First-principles data

compound & space group & system & functional & mean NN distance [Å] & z$_{max}$ − z$_{min}$ of the slab's atomic positions [Å] & shortest interatomic distance [Å] \\
\hline
TaNbO$_5$ & Pmn2$_1$, no. 31 & (100) slab, 9.6 Å thick film & DFT-PBEsol & 1.873 & 8.606 & 1.787 \\